Task: estimate the GGA-PBE result for Ce1 In2 Ni3 (P6/mmm, no. 191).
Answer: ρ 8.38 g/cm³, energy above the convex hull of competing phases 109 meV atom⁻¹, E$_{coh}$ per atom 4.13 eV atom⁻¹ and total DOS at the Fermi energy 1.27 per eV per atom

Q: What does r2SCAN+rVV10 give for Ir1 K1 Na1 O4 (C2/c, no. 15)?
A: The ρ is 5.19 g/cm³, the energy above the convex hull of competing phases is 32 meV atom⁻¹ and the E$_{coh}$ per atom is 4.30 eV atom⁻¹.